Within derived from AMSET without the carriers' screening of phonons (r2SCAN's bands fitted to HSE06's, with spin-orbit coupling), and from the phonons' Boltzmann equation (r2SCAN+rVV10), lead metastannate (PbSnO3) (R-3) is found to have a figure of merit zT at 900 K and optimal hole doping, with κl scaled from its 300 K value of 0.2112.
Within derived from AMSET without the carriers' screening of phonons (r2SCAN's bands fitted to HSE06's, with spin-orbit coupling), and from the phonons' Boltzmann equation (r2SCAN), Mg4TiN4 (magnesium titanium nitride) (P-1) is found to have a figure of merit zT at 900 K and optimal hole doping, with κl scaled from its 300 K value of 0.064.